{"formula": "Sr5Nb2O10", "sg": "#7", "xc": "r2SCAN+rVV10", "bulk modulus [GPa]": 102}
{"formula": "Ba3Sr4Ge13", "sg": "P21/m", "case": "(001) surface", "xc": "r²SCAN", "surface energy [J/m2]": 0.3}
{"formula": "HgSc2HfS6", "sg": "#12", "xc": "r²SCAN", "volume [Å³/atom]": 25}
{"formula": "Ag7V8O24", "sg": "#5", "xc": "r²SCAN", "energy of formation [eV/atom]": -1.9}